r2SCAN on r2SCAN+rVV10 geometries run on (111) face of TiN with NH filling all positions of the missing next nitrogen layer, surface Ti atom (bonded to 3 N, and to O of the adsorbate; 0.7 Å above the adsorbate-free surface's top heavy atom) beside intact adsorbed OH, coverage 1.08 × 10¹⁴ cm⁻² (remark: an idealized termination; a bond of the surface opens) finished: ground-state Bader charge of Ti = 2.11 e, Bader atomic charge q(Ti) in the core-hole final state, hole charge counted = 1.77 e